We ran r2SCAN on GaBi<sub>2</sub>O<sub>5</sub> [C2/c, No. 15] and found that its ħω_p is 0.87 eV, its root-mean-square Fermi velocity is 2.38 ×10⁵ m/s, its ρλ is 160 ×10⁻¹⁶ Ω m², its minimum plasma energy ħω_p is 0.46 eV, its max. plasma freq. is 1.32 eV and its ρλ product along the best axis is 74.2 ×10⁻¹⁶ Ω m².
When VAl<sub>2</sub>O<sub>5</sub> [Cmcm, No. 63] is calculated with GW (G₀W₀@HSE06), the computed direct gap E<sub>g</sub>^dir is 2.85 eV, the computed electronic band gap E<sub>g</sub> with SOC included is 2.82 eV, the energy separation between the spin-up and spin-down valence band maxima is 1.83 eV, the absolute energy difference between the majority- and minority-spin CBMs is 0.67 eV, the quasiparticle renormalization factor Z at the VBM is 0.76 and the Z(CBM) is 0.76.
When Pd<sub>3</sub>NiZr<sub>2</sub>HfAs<sub>4</sub> [Pm, No. 6] is calculated with r2SCAN, the computed energy gap is 0.0 eV.
When LaRu2SnP [P4/nmm] is calculated with r2SCAN, the Fermi-level density of states g(E<sub>F</sub>) in the presence of SOC is 0.70 per eV per atom.
We ran r2SCAN on Ag<sub>3</sub>Pd<sub>4</sub>Mg<sub>2</sub> [C2/m, No. 12] (remark: metallic, and in good metals electrons carry most of the heat) and found that its K/μ is 3.02, its speed of sound (longitudinal) is 4.36 km/s, its speed of sound (transverse waves) is 2.09 km/s, its Debye sound velocity v<sub>D</sub> is 2.35 km/s, its characteristic Debye temperature Θ is 278 K and its minimal lattice thermal conductivity (k<sub>min</sub>) is 0.75 W/m·K.
We ran r2SCAN on caesium hexafluorogermanate [Fm-3m, No. 225] and found that its V<sub>zz</sub> at the Cs nucleus is 0.00 ×10²¹ V/m², its V<sub>zz</sub> at the Ge nucleus is 0.00 ×10²¹ V/m², its V<sub>zz</sub> at the F nucleus is 12.7 ×10²¹ V/m² and its EFG asymmetry parameter η at the F site is 0.00.
We ran r2SCAN+rVV10 shifted to the HSE06 gap on Bi<sub>3</sub>Te<sub>4</sub>O<sub>10</sub>Cl<sub>5</sub> [C2/m, No. 12] and found that its optical absorption edge at 1 μm⁻¹ (direct transitions only) is 3.91 eV, its computed onset–gap separation (E<sub>onset</sub> − E<sub>gap</sub>) is 0.41 eV, its optical absorption edge at 10 μm⁻¹ (direct transitions only) is 4.20 eV, its direct absorption coefficient at 589 nm is 0.00 per μm and its limiting efficiency of a 0.5-micrometre-thick solar cell based on the direct absorption spectrum is 0.2 %.
We ran r2SCAN+rVV10 on PaLiNaI<sub>6</sub> [P-31c, No. 163] and found that its V<sub>zz</sub> at the Na nucleus is -0.039 ×10²¹ V/m², its EFG asymmetry parameter η at the Na site is 0.00, its magnitude of the Na quadrupole coupling constant is 0.098 MHz, its Na NQR frequency ν<sub>NQR</sub> (highest line) is 0.049 MHz, its V<sub>zz</sub> at the Li nucleus is -0.005 ×10²¹ V/m² and its EFG asymmetry parameter η at the Li site is 0.00.
When Pb<sub>3</sub>Pt<sub>3</sub>GdCe<sub>2</sub> [Amm2, No. 38] is calculated with r2SCAN, the Fermi-level density of states g(E<sub>F</sub>) in the presence of SOC is 0.48 per eV per atom.
When LiCrAs2O7 [C2] is calculated with r2SCAN+U, the computed energy gap is 3.2 eV.
We ran r2SCAN on GaNi<sub>7</sub>P<sub>2</sub> [I4/mmm, No. 139] and found that its ratio of absorption cross-section to particle volume for a small sphere suspended in water at wavelengths of 400 to 700 nm is 20 μm²/μm³ and its ratio of absorption cross-section to particle volume for a small sphere suspended in water at wavelengths of 700 to 1350 nm is 4.1 μm²/μm³.
When FrRbAu2 [Amm2] is calculated with r2SCAN, the conduction-band density-of-states effective mass is 0.55 m_0, the conduction-band effective DOS at 300 K is 1e+19 per cm³, the E<sub>CB2</sub> − E<sub>CB1</sub> is 1.50 eV, the valence-band hole effective mass is 0.39 m_0, the valence-band density-of-states effective mass is 0.67 m_0 and the valence band effective density of states N<sub>v</sub> at 300 K is 1.4e+19 per cm³.
When ZrSc<sub>3</sub>O [P4/mmm, No. 123] is calculated with r2SCAN, the perceptual lightness L* is 74, the CIELAB a* (+ red, − green) is 5, the CIELAB yellow-blue coordinate b* is 1 and the C* (CIELAB color) is 5.
We ran r2SCAN on Sc3Ga4 [I4/mmm] and found that its volume per atom is 19 Å³ per atom.
We ran HSE06 on TlPuO<sub>6</sub>Se [P1, No. 1] and found that its computed direct gap E<sub>g</sub>^dir is 2.51 eV.
When Pb<sub>6</sub>BP<sub>5</sub>O<sub>20</sub> [P-4, No. 81] is calculated with r2SCAN, the Pb 6s orbital occupancy per atom is 1.9, the band center ε_6s − E<sub>VBM</sub> of occupied Pb states is -4.88 eV, the Pb 6p orbital occupancy per atom is 0.8, the band center ε_6p − E<sub>VBM</sub> of occupied Pb states is -3.55 eV, the B 2p orbital occupancy per atom is 1.1 and the band center ε_2p − E<sub>VBM</sub> of occupied B states is -7.49 eV.